According to optB88-vdW//r2SCAN+rVV10, H2 adsorbed on a full inhibitor layer of (dimethylamino)trimethylsilane (bound by SiMe3(NMe2) + H* → SiC3H9* + C2H7N; 2.7 per nm²) on a-Al2O3 slab with 7.2 surface OH per nm² (1.11 nm² cell) (remark: r2SCAN+rVV10 missed its lab check on layers' densities and losses; one patch of a glass that a learned potential made; the slab has a lower form) has a molecular E_ads, negative for exothermic adsorption of -0.17 eV.

According to optB88-vdW//r2SCAN+rVV10, bis(cyclopentadienyl)cobalt adsorbed on a full inhibitor layer of aniline (bound by aniline → C6H6N* + ½ H2; 5.4 per nm²) on Cu(111) (clean surface) (1.48 nm² cell) (remark: not checked against measurements) has a molecular E_ads, negative for exothermic adsorption of -0.77 eV.

At the rev-vdW-DF2//r2SCAN+rVV10 level, MoO2Br2 adsorbed on bare TiN(100) (1.16 nm² cell) (remark: not checked against measurements) shows a molecular E_ads, negative for exothermic adsorption of -4.15 eV.

At the optB88-vdW//r2SCAN+rVV10 level, (2,4-dimethylpentadienyl)(ethylcyclopentadienyl)ruthenium adsorbed on a full inhibitor layer of bis(dimethylamino)dimethylsilane (bound by SiMe2(NMe2)2 → SiC6H17N2* + ½ H2; 1.9 per nm²) on bare Ru(0001) (1.57 nm² cell) (remark: not checked against measurements) shows a molecular E_ads, negative for exothermic adsorption of -0.95 eV.

At the HSE06-D3(BJ)//r2SCAN+rVV10 level, tricarbonyl(2,3-dimethylbutadiene)ruthenium adsorbed on a full inhibitor layer of butylphosphonic acid (bound by BuPO3H2 + OH* → PC4H10O3* + H2O; 3.4 per nm²), less one molecule per cell, on amorphous SiO2 with 4.1 OH per nm² (1.45 nm² cell) (remark: not checked against measurements; one patch of a glass that a learned potential made; the slab has a lower form) shows a molecular E_ads, negative for exothermic adsorption of -0.85 eV.

At the HSE06-D3(BJ)//r2SCAN+rVV10 level, tetrakis(dimethylamido)hafnium adsorbed on a-Si3N4 with 4.3 NH2/nm² and 4.3 NH/nm² (1.16 nm² cell) (remark: not checked against measurements; one patch of a glass that a learned potential made; the adsorbed molecule has a nearly broken bond; the slab has a lower form) shows a molecular E_ads, negative for exothermic adsorption of -1.34 eV.

According to r2SCAN+rVV10, trimethoxy(propyl)silane adsorbed on model native oxide of Cu: Cu2O(100), bridging OH coverage 5.6 per nm² (1.43 nm² cell) (remark: not checked against measurements) has a molecular E_ads, negative for exothermic adsorption of -1.13 eV.

At the HSE06-D3(BJ)//r2SCAN+rVV10 level, (cyclopentadienyl)tris(dimethylamido)hafnium adsorbed on a full inhibitor layer of pivalic acid (bound by tBuCOOH + OH* → C5H9O2* + H2O; 3.3 per nm²), less one molecule per cell, on a-HfO2 slab with 6.7 surface OH per nm² (1.19 nm² cell) (remark: not checked against measurements; one patch of a glass that a learned potential made) shows a molecular E_ads, negative for exothermic adsorption of -1.16 eV.

At the optB88-vdW//r2SCAN+rVV10 level, MoCl5 adsorbed on a full inhibitor layer of (dimethylamino)trimethylsilane (bound by SiMe3(NMe2) → SiC5H14N* + ½ H2; 1.8 per nm²), less one molecule per cell, on Pt(111) (clean surface) (1.67 nm² cell) (remark: not checked against measurements; its electronic state is in doubt) shows a molecular E_ads, negative for exothermic adsorption of -3.01 eV.

At the r2SCAN+rVV10 level, Mo(CO)6 adsorbed on a full inhibitor layer of hexafluoroacetylacetone (enol) (bound by Hhfac → C5HO2F6* + ½ H2; 2.0 per nm²) on W(110) (clean surface) (1.48 nm² cell) (remark: not checked against measurements) shows a molecular E_ads, negative for exothermic adsorption of -0.79 eV.

At the optB88-vdW//r2SCAN+rVV10 level, MoOCl4 adsorbed on a full inhibitor layer of bis(dimethylamino)dimethylsilane (bound by SiMe2(NMe2)2 → SiC6H17N2* + ½ H2; 2.0 per nm²), less one molecule per cell, on bare Mo(110) (1.54 nm² cell) (remark: not checked against measurements) shows a molecular E_ads, negative for exothermic adsorption of -6.03 eV.

According to HSE06-D3(BJ)//r2SCAN+rVV10, SiH3Cl adsorbed on Ge(100)-(2×1), with one H on each dimer atom (1.28 nm² cell) (remark: not checked against measurements) has a molecular E_ads, negative for exothermic adsorption of -0.41 eV.

At the r2SCAN+rVV10 level, (cyclopentadienyl)tris(dimethylamido)hafnium adsorbed on bare C54-phase TiSi2(001) (1.57 nm² cell) (remark: not checked against measurements; the adsorbed molecule has a nearly broken bond; the slab has a lower form) shows a molecular E_ads, negative for exothermic adsorption of -2.32 eV.

According to ωB97M-V//r2SCAN+rVV10, tetrakis(dimethylamido)titanium adsorbed on amorphous TiO2 with 4.1 OH per nm² (1.46 nm² cell) (remark: not checked against measurements; one patch of a glass that a learned potential made) has a molecular E_ads, negative for exothermic adsorption of -1.97 eV.

According to rev-vdW-DF2//r2SCAN+rVV10, tetrakis(dimethylamido)hafnium adsorbed on a full inhibitor layer of ethanol (bound by EtOH + OH* → C2H5O* + H2O; 3.4 per nm²) on amorphous MoO3 with 4.1 OH/nm² (model of the native oxide on Mo) (1.46 nm² cell) (remark: not checked against measurements; includes a rearrangement of the surface; one patch of a glass that a learned potential made) has a molecular E_ads, negative for exothermic adsorption of -1.32 eV.